DFT results

(101) surface of α-cristobalite SiO₂ with 4.9 Q³ silanols/nm², band of the bend of OH bonded to Si (mixed with the Si-O stretch of OH bonded to Si; motion of the slab's own bonds; 4 modes per cell) at the reacting site after the step O-SiMe3* + SiCl4 → O-SiCl3* + SiMe3Cl (earlier: SiMe3(NMe2) binds at O-H and loses NMe2 as HNMe2), 1.6 nm² supercell by r²SCAN+rVV10 (remark: not checked against measurements; the product may have lower forms) => infrared intensity (per cell, field normal to the surface) 330 km/mol
β-Si₃N₄(0001) with 6.0 NH₂/nm² and 6.0 NH/nm², band of the N-H stretch of hydrogen-bonded NH bonded to two B and Si (one mode per cell) at the reacting site after the step N-H* + B2H6 → N-B2H5* + H2, 1.5 nm² supercell by rev-vdW-DF2 (remark: not checked against measurements; the product may have lower forms) => infrared intensity (per cell, field normal to the surface) 73 km/mol
otherwise H-terminated Si(001)-2×1, band of the antisymmetric deformation of GeH3 bonded to Si (mixed with the antisymmetric deformation of GeH3 bonded to Sn; 2 modes per cell) at the reacting site after the step Ge2H6(g) → GeH3* + GeH3* (at the two atoms of one dimer (bare Si and bare Sn)), 2.4 nm² supercell by rev-vdW-DF2 (remark: not checked against measurements; the product may have lower forms) => infrared intensity (per cell, field normal to the surface) 3.1 km/mol
amorphous InGaZnO₄ surface model (OH coverage = 6.9 nm⁻²), band of the O-H stretch of weakly hydrogen-bonded OH bonded to Ga and W (one mode per cell) at the reacting site after the step O-WF5* + H2O → O-WF4(OH)* + HF (earlier: WF6 binds at O-H and loses F as HF), 1.2 nm² supercell by DFT-PBEsol (remark: not checked against measurements; one small patch, and a learned potential made the glass; the product may have lower forms) => infrared intensity (per cell, field normal to the surface) 55 km/mol